According to rev-vdW-DF2, Hf4ZrSe10 (C2/m, No. 12) (remark: doubtful: the gap is so narrow that the bands may be inverted) has an electron effective mass m* of 0.43 m_e.